DFT results

[r2SCAN] FeTi2O5 (space group Cmcm), (001) surface, 15.0 Å film: surface formation energy = 1.24 J/m²
[r2SCAN] CoRhF6 (cobalt rhodium fluoride) (space group R-3), (11-20) surface, thickness t = 5.0 Å (remark: doubtful: the reference from which the result counts may be unsound): surface formation energy = 0.86 J/m²
[PBEsol] Zr3FeN (zirconium iron nitride) (space group Cmcm), (110) surface, thickness t = 12.5 Å: surface formation energy = 2.12 J/m²
[r2SCAN] PPtS(001) (space group P213), thickness t = 5.8 Å: surface formation energy = 0.22 J/m²
[HISS] TiNb5Mo6 intermetallic (space group Immm), (001) surface, thickness t = 6.8 Å (remark: doubtful: it includes the strain energy of another functional's geometry): surface formation energy = 3.04 J/m²
[r2SCAN] Ra2YMoO6 (radium yttrium molybdenum oxide) (space group Fm-3m), (110) surface, thickness t = 6.0 Å: surface formation energy = 1.25 J/m²
[optB88-vdW] NbWMo2 intermetallic (space group Immm), (100) surface, thickness t = 9.5 Å (remark: doubtful: it includes the strain energy of another functional's geometry): surface formation energy = 3.55 J/m²
[LDA] Ti4GaAlN2 (space group P-6m2), (11-20) surface, 4.5 Å film (remark: doubtful: it includes the strain energy of another functional's geometry): surface formation energy = 2.61 J/m²
[r2SCAN] La3NPSb(110) (space group P21/m), thickness t = 11.5 Å: surface formation energy = 0.79 J/m²
[HISS] CdS (cadmium sulfide) (space group P42/mnm), (001) surface, thickness t = 10.4 Å (remark: doubtful: it includes the strain energy of another functional's geometry): surface formation energy = 0.50 J/m²
[N12] CaNi2Cu4 (space group I4/mmm), (100) surface, 9.3 Å film (remark: doubtful: it includes the strain energy of another functional's geometry): surface formation energy = 1.45 J/m²
[HSE06] CN3Nb2Ti2(010) (space group C2/m), thickness t = 4.6 Å (remark: doubtful: it includes the strain energy of another functional's geometry): surface formation energy = 3.04 J/m²